First-principles data

r²SCAN run on intermetallic La5YCo3 in C2/m, monoclinic finished: nearest neighbours (La–Co) = 2.64 Å, nearest neighbours (Y–Co) = 2.72 Å